Calculated properties

HSE06 gives ordered GeS1.5Se0.5 [#6] (ε_biax = -2% in the (100) plane) a calculated smallest direct gap of 0.844 eV. HSE06 predicts that ordered Zn2NBr0.5I0.5 [#166] has a volume of 15.6 Å³/atom.